Simulation summary

Crystal	Space group	Case	Functional	Result
LaSnSe	I4/mmm, #139	neutral Se monovacancy, vs. pure elements, 30 atoms/cell	DFT-PBEsol	ΔEf 3.12 eV
SrRuCuO5	C2/c, #15	-	PBEsol+DMFT	largest long-lived d-shell local moment in the paramagnetic state 0.806 μ_B; max. d-shell μ_inst 1.874 μ_B
TaMo	P4mm	(110) surface, 9.0 Å film	DFT-HSE06	calculated bandgap energy 0.00 eV
Ti3NbGe5Si3	P2, #3	neutral Nb antisite on the Ge site (next to 8 Ge, 2 Nb, 1 Si and 3 Ti), supercell size: 36 atoms	revTPSS	near-Fermi-level density of states (DOS, window half-width ≈ 0.4 eV) 0.382 states/eV per atom
La2Pd4Zn3In	P-4m2	neutral Pd vacancy (site 2 of 3), 30-atom cell	DFT-r2SCAN	mean radial displacement of the defect's first coordination shell (positive outward) -0.280 Å; largest displacement of a host atom 0.300 Å
Sc15Mo3N16F2	C2, #5	intermediate defect pair	DFT-r2SCAN	shortest F···F pair distance d_min 4.417 Å
LaCo2Zn5	Immm, #71	-	SevenNet-l3i5 (machine-learned potential)	shear modulus (VRH average) 25.32 GPa; VRH Young's modulus 69.21 GPa; Poisson's ratio from the Hill-averaged bulk and shear moduli 0.367; isotropic aggregate VP 4.055 km/s; vt (polycrystal) 1.860 km/s; Debye temperature from elastic wave velocities 244.8 K
Ba2ScPd4Sb3	P-4m2, #115	Bi substitutional on Sb (5-fold site), 6.67% Bi doping	DFT-r2SCAN	near-Fermi-level density of states (DOS, window half-width ≈ 0.4 eV) 0.533 states/eV per atom
ScHf3Zr2	P-62m	-	DFT-PBEsol	near-Fermi-level density of states (DOS, window half-width ≈ 0.4 eV) 0.893 states/eV per atom
BaAg2BiAs	P4/nmm, #129	Rb substitutional on Ba, sublattice concentration 1/8	PET-OMat-S (machine-learned potential)	ΔE_sub 1.64 eV
BaMg2Ge2	I4/mmm, #139	Li substitutional on Mg, sublattice concentration 1/10	DFT-HSE06	ΔE_sub -0.05 eV
Sc4SnGeO4	Cmmm, #65	-	DFT-r2SCAN	calculated bandgap energy 0.00 eV
Zr4ZnInC2	P-6m2, #187	(11-20) surface, 8.3 Å thick	DFT-HSE06	calculated bandgap energy 0.00 eV
TaNbC2	R3m, #160	P substitutional on C (site 3 of 8), 4.17% P doping	DFT-r2SCAN	unit-cell parameter a 3.182 Å; c-axis length 62.42 Å; average bond length at the dopant site (6 nearest neighbors) 2.458 Å; relative change in volume per atom 1.976 %
Mn2Cr3AlS8	R-3m, #166	neutral Al antisite on the Mn site, supercell size: 28 atoms	PBEsol+DMFT	largest long-lived d-shell local moment in the paramagnetic state 4.731 μ_B; max. d-shell μ_inst 4.761 μ_B
TiSiC2	Pmc21, #26	-	DFT-HSE06	formation energy from the elements -0.22 eV per atom
SrGe2P2	R-3m	Si substituting for P, 1 in 14	DFT-r2SCAN	near-Fermi-level density of states (DOS, window half-width ≈ 0.4 eV) 0.095 states/eV per atom
Ir3Pt	P4/mmm	Pd substituting for Pt, 1 in 8	DFT-r2SCAN	unit-cell parameter a 2.729 Å; c-axis length 7.764 Å; average bond length at the dopant site (12 nearest neighbors) 2.767 Å; relative change in volume per atom -0.106 %
V4AgGaC2	P-6m2	B substituting for C, 1 in 8	DFT-r2SCAN	near-Fermi-level density of states (DOS, window half-width ≈ 0.4 eV) 0.565 states/eV per atom
CsRbPdSe2	Imm2, #44	(010) surface, 19.0 Å thick	DFT-HSE06	calculated Eg^dir 1.620 eV
HfFe4Pd	F-43m, #216	-	DFT-r2SCAN	unit-cell parameter a 6.902 Å
CsAlCl4 (cesium tetrachloroaluminate)	Pnma, #62	(100) surface, 11.6 Å thick	r2SCAN+rVV10	surface energy per unit area 0.19 J m⁻²
ZrMoSeTe3	P3m1, #156	P substitutional on Te (site 3 of 3), sublattice concentration 1/12	DFT (LDA)	near-Fermi-level density of states (DOS, window half-width ≈ 0.4 eV) 0.388 states/eV per atom
La3Y2	R-3m	(0001) surface, 14.6 Å film	DFT-r2SCAN	surface energy per unit area 0.72 J m⁻²